{"compound": "one Hf atom on free-standing monolayer h-BN with a six-atom hole (one ring) whose 6 rim atoms each carry one H", "system": "where it lands", "method": "r²SCAN+rVV10", "atoms-in-molecules (AIM) charge on Hf [e]": 0.73, "Hirshfeld moment on Hf [μB]": 0.10, "net spin moment [μB]": 0, "shortest Hf-H distance [Å]": 2.00, "shortest Hf-B distance [Å]": 2.29, "shortest Hf-N distance [Å]": 2.32}
{"compound": "hydroxylated α-Al2O3(0001) termination with 15.3 μ-OH/nm²", "system": "Hf atom (in HfI3; bonded to 3 I, and to 3 O of the surface) of the adsorbed product of the step O-H* + HfI4 → O-HfI3* + HI, coverage 0.73 per nm²", "method": "r²SCAN on r²SCAN+rVV10 geometries", "remark": "the product may have lower forms", "net Bader charge of the hafnium atom in the ground state [e]": 2.35, "QTAIM charge of Hf in the presence of the core hole, including the hole's charge [e]": 2.24, "Bader electrons gained by the adsorbate upon core-hole creation (overestimates the charge transfer)": 0.36}
{"compound": "hydroxylated (111) surface of MgO with a bridging OH coverage of 13.1 nm⁻²", "system": "Hf atom (in C6H18HfN3; bonded to 3 N, and to 3 O of the surface) of the adsorbed product of the step O-H* + Hf(NMe2)4 → O-Hf(NMe2)3* + HNMe2, coverage 1.09 per nm²", "method": "r²SCAN on r²SCAN+rVV10 geometries", "remark": "the product may have lower forms", "net Bader charge of the hafnium atom in the ground state [e]": 2.51, "QTAIM charge of Hf in the presence of the core hole, including the hole's charge [e]": 2.54, "Bader electrons gained by the adsorbate upon core-hole creation (overestimates the charge transfer)": 0.33}
{"compound": "monoclinic HfO2", "space_group": "P21/c", "system": "Nb on Hf's site, charge +1", "method": "r²SCAN", "Hf Bader charge averaged over 3 atoms located 3.4 Å from the center of the defect [e]": 2.65, "Hf Bader charge averaged over 2 atoms located 3.5 Å from the center of the defect [e]": 2.65, "Bader charge on a single Hf atom at 3.6 Å from the defect centre [e]": 2.65, "Bader charge on a single O atom at 3.6 Å from the defect centre [e]": -1.29, "Bader charge on a single Hf atom at 3.9 Å from the defect centre [e]": 2.66, "Bader charge on a single O atom at 4.4 Å from the defect centre [e]": -1.35}
{"compound": "clean Cu2O(111)", "system": "Hf atom (in Cl3Hf; bonded to 3 Cl, and to 2 O of the surface) of the adsorbed product of the step HfCl4 → HfCl3* + Cl*, coverage 0.81 per nm²", "method": "r²SCAN on r²SCAN+rVV10 geometries", "remark": "another termination may be more stable; the surface is metastable, as it has a lower form; the product may have lower forms", "net Bader charge of the hafnium atom in the ground state [e]": 2.44}
{"compound": "TiN(001)/m-HfO2(010)/TiN(001) stack", "system": "Hf atom (bonded to 3 O at 1.92 to 2.04 Å and 1 N at 1.95 Å; bonded to the added N; 3.0 Å into the monoclinic HfO2(010) from the electrode's outer plane) at N on O's site (2.1 Å into the monoclinic HfO2(010) from the electrode's outer plane) in a stack", "method": "r²SCAN", "remark": "one small model of the interface; the stack has a lower, rebuilt form; includes a wider rearrangement of the stack; atoms move off their sites", "ground-state net Bader charge on the hafnium atom [e]": 2.52, "increase in electron population on the core-hole atom from states within about 1 eV of the Fermi energy": 0.37}
{"compound": "orthorhombic Hf0.5Zr0.5O2 between TiN(111) electrodes", "system": "Hf atom (bonded to 5 O at 2.03 to 2.24 Å; 2.9 Å into the orthorhombic Hf0.5Zr0.5O2 from the electrode's outer plane that the polarization points away from) in a stack", "method": "r²SCAN", "remark": "one small model of the interface; the stack's own moments are left out", "ground-state net Bader charge on the hafnium atom [e]": 2.26, "increase in electron population on the core-hole atom from states within about 1 eV of the Fermi energy": 0.56}
{"compound": "non-crystalline HfO2 confined between the (001) faces of two TaN electrodes", "system": "Hf atom (bonded to 7 O at 2.05 to 2.30 Å; 3.6 Å into the amorphous HfO2 from the electrode's outer plane) in a stack", "method": "r²SCAN", "remark": "one small model of the interface", "ground-state net Bader charge on the hafnium atom [e]": 2.73}
{"compound": "Ge(100)-(2×1) with every dimer capped by one OH and one H, the OH groups aligned on one side of the row", "system": "Hf atom (in Cl3Hf; bonded to 3 Cl, and to 2 O of the surface) of the adsorbed product of the step O-H* + HfCl4 → O-HfCl3* + HCl, coverage 0.78 per nm²", "method": "r²SCAN on r²SCAN+rVV10 geometries", "remark": "the product may have lower forms", "net Bader charge of the hafnium atom in the ground state [e]": 2.44}
{"compound": "ZnGaInO4", "space_group": "P2/m", "system": "Zn on the Ga site paired with a substitutional Hf impurity at the In site, Ga and Zn ordered in rows, charge 0, on the In site with 6 O at 2.17 to 2.23 Å, atom: Hf with 7 O at 2.07 to 2.35 Å, part of the defect", "method": "r²SCAN", "net Bader charge on Hf in the ground state [e]": 2.65}
{"compound": "orthorhombic Hf0.5Zr0.5O2 film between (001)-oriented tungsten electrodes", "system": "Hf atom (bonded to 4 O at 2.03 to 2.15 Å and 2 W at 3.18 to 3.39 Å; 2.2 Å into the orthorhombic Hf0.5Zr0.5O2 from the electrode's outer plane that the polarization points towards) in a stack", "method": "r²SCAN", "remark": "one small model of the interface", "ground-state net Bader charge on the hafnium atom [e]": 2.19, "increase in electron population on the core-hole atom from states within about 1 eV of the Fermi energy": 0.21}
{"compound": "(0001) face of beta-Si3N4 bearing 6.0 NH2 and 6.0 NH species per square nanometre", "system": "Hf atom (in Cl2H2HfN; bonded to N and 2 Cl, and to 4 N of the surface) of the adsorbed product of the step N-HfCl3* + NH3 → N-HfCl2(NH2)* + HCl (earlier: HfCl4 binds at N-H and loses Cl as HCl), coverage 0.67 per nm²", "method": "r²SCAN on r²SCAN+rVV10 geometries", "remark": "the product may have lower forms", "net Bader charge of the hafnium atom in the ground state [e]": 2.47, "QTAIM charge of Hf in the presence of the core hole, including the hole's charge [e]": 2.48, "Bader electrons gained by the adsorbate upon core-hole creation (overestimates the charge transfer)": 0.55}
{"compound": "ordered Hf0.5Zr0.5O2", "space_group": "Pc", "system": "Zr vacancy, polar orthorhombic phase, Hf and Zr in alternate (001) planes, charge -2", "method": "r²SCAN", "Hf Bader charge averaged over 4 atoms located 3.4 Å from the center of the defect [e]": 2.65, "Bader charge on a single Zr atom at 3.4 Å from the defect centre [e]": 2.66, "Bader charge on a single Zr atom at 3.5 Å from the defect centre [e]": 2.66, "O Bader charge averaged over 2 atoms located 3.6 Å from the center of the defect [e]": -1.32, "Bader charge on a single Zr atom at 3.8 Å from the defect centre [e]": 2.63}
{"compound": "(101) face of alpha-cristobalite SiO2 carrying 4.9 hydroxyls per square nanometre as single silanols", "system": "Hf atom (in H3HfO3; bonded to 3 O, and to 2 O of the surface) of the adsorbed product of the step O-HfCl(OH)2* + H2O → O-Hf(OH)3* + HCl (earlier: HfCl4 binds at O-H and loses Cl as HCl, then H2O replaces the grafted group's Cl with OH, releasing HCl (twice)), coverage 0.61 per nm²", "method": "r²SCAN on r²SCAN+rVV10 geometries", "remark": "the product may have lower forms", "net Bader charge of the hafnium atom in the ground state [e]": 2.63, "QTAIM charge of Hf in the presence of the core hole, including the hole's charge [e]": 2.82, "Bader electrons gained by the adsorbate upon core-hole creation (overestimates the charge transfer)": 0.32}
{"compound": "pair of Pt(111) electrodes separated by amorphous HfO2", "system": "Hf atom (bonded to 7 O at 2.06 to 2.76 Å; 4.0 Å into the amorphous HfO2 from the electrode's outer plane) in a stack", "method": "r²SCAN", "remark": "one small model of the interface; the stack has a lower, rebuilt form", "ground-state net Bader charge on the hafnium atom [e]": 2.71, "increase in electron population on the core-hole atom from states within about 1 eV of the Fermi energy": 0.04}
{"compound": "Hf single atom + V_S(top) in free-standing 1H-WS2 monolayer", "system": "where it lands from below", "method": "r²SCAN+rVV10", "atoms-in-molecules (AIM) charge on Hf [e]": 1.59, "Hirshfeld moment on Hf [μB]": 0.00, "net spin moment [μB]": 0, "shortest Hf-S distance [Å]": 2.28, "shortest Hf-W distance [Å]": 2.69}